crystal & space group & theory & remark & result \\
\hline
trigonal AsSCl & #156 & TASK & - & hole mass (harmonic mean over directions) 1.212 m_e \\
orthorhombic Cs$_3$RbBr$_4$F$_4$ & #38 & r2SCAN+D4 & doubtful & hole mass (harmonic mean over directions) 2.657 m_e \\
monoclinic ZnGePAs & #9 & WC & - & hole mass (harmonic mean over directions) 0.117 m_e \\
monoclinic Sr$_3$Ca$_3$Ga$_4$P$_8$ & #5 & GGA-PBEsol & - & hole mass (harmonic mean over directions) 0.300 m_e; energy of mixing from Sr3Ga2P4 and Ca3Ga2P4 in the C2/c structure 7.295 meV/atom \\